First-principles data

Within BLYP, the Sc2IrCoGa4 (010) surface (Amm2, No. 38) (t_film = 8.1 Å) is found to have an E_vac − E_F of 3.7 eV.